VPbH₈ (Amm2, no. 38) by PBE (remark: not the ground state) => E_f 0.36 eV atom⁻¹
AsAlNSb (P3m1) by PBE => E_f 0.41 eV atom⁻¹
Pb₄SSe₂Te (Pm, no. 6) by r²SCAN+rVV10 (remark: doubtful: it includes the strain energy of another functional's geometry) => E_f -0.63 eV atom⁻¹
RuNi (R3̄m, no. 166) by PBE => E_f 0.17 eV atom⁻¹
AlW₆Si (Pm3̄, no. 200) by LDA (remark: doubtful: it includes the strain energy of another functional's geometry) => E_f -0.07 eV atom⁻¹
Al₃In₃AsSb₅ (Pm, no. 6) by PET-OMAD-S (machine-learned potential) => E_f -0.11 eV atom⁻¹
PbHfSr₂O₆ (I4/m, no. 87) by SevenNet-l3i5 (machine-learned potential) => E_f -2.55 eV atom⁻¹
FeSrCsO₃ (Cmce, no. 64) by PBE+U => E_f -2.17 eV atom⁻¹
rhodochrosite (MnCO₃) (R3̄c, no. 167) by PBE+U => E_f -2.01 eV atom⁻¹ [experiment: formation enthalpy -895 kJ/mol (298 K)]
NbSiO₄ (Cmmm, no. 65) by r2SCAN => E_f -2.78 eV atom⁻¹
MgSrSi (P4/nmm, no. 129) by WC => E_f -0.43 eV atom⁻¹
TiNb7N8 (Pmmm) by PET-OMAD-S (machine-learned potential) => E_f -1.28 eV atom⁻¹